Computed values

Formula	Method	Remark	Formation energy when neutral (from bcc Fe, bcc W and solid Se) [eV]
W-site Fe paired with a neighbouring Se vacancy in free-standing ML 2H-WSe₂	HSE06	a hybrid suits the metal reservoir poorly; not checked against measurements	4.69